Ti4SnGeAs2Te4 (I-42m) by BEEF-vdW => atomic volume 21.0 Å³ per atom
cubic Zr3SnO8 (P-43m, cubic) by DFT-r2SCAN (remark: without LO-TO splitting) => highest phonon wavenumber at q = 0 (without LO–TO splitting) 726 1/cm
rhombohedral magnesium silicon nitride (R-3m, rhombohedral), with the lattice vectors of MgCN2 by DFT-PBEsol => D(E) averaged from about 0.2 eV below to about 0.2 eV above E_F 0.078 states/eV per atom
Rb4HCl2Br (P2/m), -0.5% uniaxial strain along [100] by DFT-HSE06 => lattice parameter along the a axis 8.091 Å, unit cell dimension b 4.706 Å, c lattice constant 8.164 Å, ρ 2.796 g/cc, ⟨d_NN⟩ 3.280 Å, shortest Cl–neighbor distance in the first coordination shell 3.267 Å
In4AsPSb2 (I-4), +2% uniaxial strain along [001], other dimensions held by MACE-MPA-0+D3(BJ) (machine-learned potential) => minimum optical phonon frequency ω_min at the Γ point (imaginary modes negative) 43.39 1/cm
tetragonal InGa2Al2Sb5 (I-4m2, tetragonal) by DFT-PBEsol => elastic constant C33 75.43 GPa, elastic constant C44 34.87 GPa, ν (Hill average) 0.268, estimated Vickers hardness (empirical correlation) 4.184 GPa, longitudinal wave speed c_L in a polycrystal 4.147 km/s, polycrystalline transverse sound velocity 2.335 km/s
orthorhombic Y2ScInN4 (Pmmm, orthorhombic) by DFT-HSE06 => atomic volume 13.3 Å³ per atom
rhombohedral BaIrNiAu (R3m, rhombohedral) by DFT-r2SCAN => resistivity ρ at 300 K 20.7 μΩ·cm
Ti5Si (Cmmm) by DFT-r2SCAN (remark: without LO-TO splitting) => highest phonon wavenumber at q = 0 (without LO–TO splitting) 335 1/cm
rhombohedral KNaPb2Br6 (R3, rhombohedral), +1.6% uniaxial deformation along [1-100] by DFT-PBEsol => ε_s 16.1
orthorhombic WTaGeSi3 (Amm2, orthorhombic) by PET-MAD-S 1.6 (machine-learned potential) => bulk modulus K 167 GPa
L21 FeCo2Ge, +1.6% uniaxial deformation along [111] by DFT-HSE06 => atomic volume 11.8 Å³ per atom
CaO2 (C2/c), +3% uniaxial strain along [010] by WC => atomic volume 12.3 Å³ per atom
SrMg5Bi4 (P-3m1) by rMS-RPBEl => atomic volume 30.8 Å³ per atom
rhombohedral NaAg2BiBr6 (R3, rhombohedral) by DFT-PBEsol => average high-frequency dielectric constant 5.071, n_∞ (orientational average) 2.252, optical birefringence (extraordinary minus ordinary) -0.030
rhombohedral SrCaNI (R-3m, rhombohedral) by DFT-r2SCAN => heat of formation -1.39 eV atom⁻¹
orthorhombic KLiO (Cmce, orthorhombic), [100]–[010] shear strain: +2.25% by DFT-r2SCAN => ⟨d_NN⟩ 2.171 Å, shortest K–neighbor distance in the first coordination shell 2.794 Å, d_max from K to its first coordination shell 3.488 Å
tetragonal Ba3Sc2Cu2O5S2 (I4/mmm, tetragonal) by MACE-MPA-0 (machine-learned potential) => bulk modulus K 82 GPa
trigonal yttrium oxyselenide (P-3m1, trigonal) by DFT-PBEsol (remark: without LO-TO splitting) => highest phonon wavenumber at q = 0 (without LO–TO splitting) 455 1/cm
rhombohedral HgCd3S3Te (R3m, rhombohedral) by DFT-r2SCAN => heat of formation -0.61 eV atom⁻¹
orthorhombic Tl2O2ClI (Pmm2, orthorhombic) by r2SCAN+D3(BJ) => minimum optical phonon frequency ω_min at the Γ point (imaginary modes negative) 26.13 1/cm
trigonal Pb3Ge2Si (P3m1, trigonal) by r2SCAN+rVV10 => atomic volume 30.8 Å³ per atom
MgCd3SeSTe2 (Pm) by HSE12 => longitudinal wave speed c_L in a polycrystal 3.697 km/s, polycrystalline transverse sound velocity 1.797 km/s, Debye temperature derived from elastic moduli 192.7 K
BiSbSTe2 (Cm) by r2SCAN+D3(BJ) => hole effective mass (harmonic mean over directions) 0.239 mₑ